AuHfCl6 [P-1, #2] / r²SCAN+D3(BJ) / electronic density of states near the Fermi level (within about 0.2 eV): 0.584 states/eV per atom
NaLiCdI4 [P2/m] / r²SCAN / highest Γ-point phonon frequency of the simulation cell: 218.1 cm^-1 / ΔE_mix vs. Cmmm Na2CdI4 and Cmmm Li2CdI4: -0.755 meV atom⁻¹
Ga2Cd3MgCa6 [I4mm, #107] / PBEsol / lowest zone-center optical phonon frequency (negative if imaginary): 47.31 cm^-1
AlZn2PdGd [Imm2, #44] / HSE06 (remark: without LO-TO splitting) / maximum zone-center phonon frequency (no LO-TO splitting): 269 cm^-1
Mg3TaN3 [Cmcm], +2% biaxial strain in the (100) plane, other dimensions held / HSE12 / calculated minimum direct band gap: 0.294 eV
CaNaAs [F-43m, #216] / MN15 / calculated band gap: 3.25 eV
ordered BeSe0.5S0.5 [Cmmm, #65] / r²SCAN / formation enthalpy: -1.02 eV per atom
MoHf3C2Si2 [P3m1, #156] / SCAN+rVV10 / atomic volume: 14.4 Å³/atom
CsLiSe [P-6m2] / PET-OMAD-S (machine-learned potential) / atomic volume: 29.7 Å³/atom
Mg2AlSi [Amm2], on the lattice of Mg2GaSi / HISS / electronic density of states near the Fermi level (within about 0.2 eV): 0.175 states/eV per atom / mean Fermi velocity ⟨vF⟩: 10.06 10⁵ m/s
sulfuryl chloride [Fdd2, #43] / vdW-DF-cx / atomic volume: 21.3 Å³/atom
Mn2Ge [P6_3/mmc, #194], +0.5% equibiaxial strain in (0001) / OFR2 / atomic volume: 12.5 Å³/atom